DFT results

With DFT (PBEsol), we obtain for trigonal VCr2Rh9 in P-3m1, #164 a magnetic moment per atom of 0.2 μB/atom. Calculations on trigonal BaNiBiO6 in P312, #149 (cell parameters taken from BaPtBiO6) with DFT (r2SCAN) yield a magnetic moment per atom of 0.1 μB/atom.